Computed values

r2SCAN+U and HSE06 run on MnMgSi2O6 (#15) finished: highest polar longitudinal frequency = 1131 cm-1